DFT results

Calculations on ordered RbNa0.5Li0.5Te (space group Ibam) with r2SCAN+rVV10 yield a m_e* of 0.26 mₑ.